{"formula": "Ni₃IrTi₄", "sg": "P4/mmm", "xc": "GGA-PBEsol", "DOS near EF (about ±0.2 eV) [states/eV per atom]": 1.272}
{"formula": "B2 RhAl", "sg": "Pm-3m", "xc": "vdW-DF-C09", "remark": "doubtful", "DOS near EF (about ±0.2 eV) [states/eV per atom]": 0.271, "⟨vF⟩ [10⁵ m/s]": 4.973}
{"formula": "Ni2GeSi", "sg": "Pmc21", "xc": "GGA-PBEsol", "DOS near EF (about ±0.2 eV) [states/eV per atom]": 0.280}
{"formula": "PdNi3GeSi3", "sg": "Pm", "case": "-2.25% biaxial strain in the (100) plane, other dimensions held", "xc": "GGA-PBEsol", "DOS near EF (about ±0.2 eV) [states/eV per atom]": 0.257, "energy relative to the unstrained structure [meV/atom]": 16.78, "mean in-plane normal stress in the tension-positive convention [GPa]": -9.697}
{"formula": "AlBi₂TiO₆", "sg": "R3", "case": "strained +2.25% in shear between [112̄0] and [0001]", "xc": "GGA-PBEsol", "DOS near EF (about ±0.2 eV) [states/eV per atom]": 0.334, "energy relative to the unstrained structure [meV/atom]": 1.323, "shear stress component [GPa]": 1.586}
{"formula": "PdCo", "sg": "R3̄m", "xc": "GGA-PBE", "DOS near EF (about ±0.2 eV) [states/eV per atom]": 1.162, "⟨vF⟩ [10⁵ m/s]": 3.389, "spin polarization near the Fermi level [%]": -75.73, "largest atomic spin magnetic moment [Bohr magnetons]": 1.919, "Drude plasma energy ħω_p averaged over directions [eV]": 6.440, "in-plane Drude plasma frequency [eV]": 6.655, "observed": "PdCo (phase not stated): ordered moment 2 μB (for Co, neutron diffraction)"}
{"formula": "Cu₃Mn", "sg": "Cmmm", "xc": "PW91", "remark": "not the ground state", "DOS near EF (about ±0.2 eV) [states/eV per atom]": 0.464, "⟨vF⟩ [10⁵ m/s]": 4.378, "spin polarization near the Fermi level [%]": -30.87, "largest atomic spin magnetic moment [Bohr magnetons]": 3.251}
{"formula": "CrTa₂C₃", "sg": "Immm", "xc": "TPSS", "DOS near EF (about ±0.2 eV) [states/eV per atom]": 0.267, "spin polarization near the Fermi level [%]": -0.69, "largest atomic spin magnetic moment [Bohr magnetons]": 2.202}
{"formula": "NiFeB₂", "sg": "Amm2", "case": "uniaxial strain ε = -1% along [010]", "xc": "AM05", "DOS near EF (about ±0.2 eV) [states/eV per atom]": 0.484, "⟨vF⟩ [10⁵ m/s]": 2.691, "spin polarization near the Fermi level [%]": 2.17, "largest atomic spin magnetic moment [Bohr magnetons]": 0.746}
{"formula": "FePd", "sg": "P6̄m2", "case": "in the unit cell of CoFe", "xc": "revPBE", "DOS near EF (about ±0.2 eV) [states/eV per atom]": 1.194, "⟨vF⟩ [10⁵ m/s]": 3.055, "spin polarization near the Fermi level [%]": 26.54, "largest atomic spin magnetic moment [Bohr magnetons]": 2.124, "observed": "unstrained FePd (CuAu type, P4/mmm): ordered moment 2.9 μB (for Fe, ordered state)"}
{"formula": "orthorhombic ruthenium diboride", "case": "uniaxial strain ε = +2% along [001]", "xc": "SCAN", "DOS near EF (about ±0.2 eV) [states/eV per atom]": 0.200}
{"formula": "ordered PtSi₀.₂₅Ge₀.₇₅", "sg": "Pm", "case": "in the unit cell of Ni₄SiGe₃", "xc": "GGA-PBEsol", "DOS near EF (about ±0.2 eV) [states/eV per atom]": 0.194}
{"formula": "BiInZr₂Te₂", "sg": "P4̄m2", "xc": "GGA-PBEsol", "remark": "doubtful", "DOS near EF (about ±0.2 eV) [states/eV per atom]": 0.242}
{"formula": "GeSc₂Se₂Te₂", "case": "2D form, -0.5% equibiaxial in-plane strain", "xc": "LDA", "DOS near EF (about ±0.2 eV) [states/eV per atom]": 0.295}
{"formula": "CoAgZn2", "sg": "P4/mmm", "case": "+1% biaxial strain in the (001) plane, other dimensions held", "xc": "WC", "remark": "doubtful", "DOS near EF (about ±0.2 eV) [states/eV per atom]": 0.512}
{"formula": "Ti2SiTe6", "sg": "C2/m", "case": "-1% biaxial strain in the (001) plane", "xc": "PBE+D3(BJ)", "DOS near EF (about ±0.2 eV) [states/eV per atom]": 0.461, "mean in-plane normal stress in the tension-positive convention [GPa]": -1.051}
{"formula": "Fe2CoNi", "sg": "Cmcm", "xc": "GGA-PBEsol", "DOS near EF (about ±0.2 eV) [states/eV per atom]": 0.900, "spin polarization near the Fermi level [%]": -63.77, "largest atomic spin magnetic moment [Bohr magnetons]": 2.631}
{"formula": "Hf₂S₂SeTe", "case": "2D form", "xc": "GGA-PBEsol", "remark": "doubtful", "DOS near EF (about ±0.2 eV) [states/eV per atom]": 0.109}
{"formula": "Sn₂Si₃C₄Ge", "sg": "P3m1", "case": "(0001) biaxial strain, ε = -0.75%", "xc": "GGA-PBEsol", "DOS near EF (about ±0.2 eV) [states/eV per atom]": 0.154}
{"formula": "NiCu3", "sg": "Cmmm", "xc": "LDA", "DOS near EF (about ±0.2 eV) [states/eV per atom]": 0.504, "⟨vF⟩ [10⁵ m/s]": 5.525}
{"formula": "CdCoH₃", "sg": "Cmcm", "case": "under an applied pressure of 4 GPa", "xc": "LDA", "DOS near EF (about ±0.2 eV) [states/eV per atom]": 0.176}
{"formula": "NiPtSi₂", "sg": "Pmn2₁", "case": "(010) biaxial strain, ε = -3.6%", "xc": "LAK", "DOS near EF (about ±0.2 eV) [states/eV per atom]": 0.268}
{"formula": "CoFeLa₂Si₂", "sg": "P4̄m2", "case": "(001) biaxial strain, ε = -2.25%", "xc": "LDA", "remark": "doubtful: the average over energy may be far from the value at the Fermi level itself, and can even change the other way", "DOS near EF (about ±0.2 eV) [states/eV per atom]": 0.493}
{"formula": "Ag2NiGeO4", "sg": "Pmm2", "xc": "vdW-DF2", "DOS near EF (about ±0.2 eV) [states/eV per atom]": 0.238, "spin polarization near the Fermi level [%]": 52.80, "largest atomic spin magnetic moment [Bohr magnetons]": 0.808}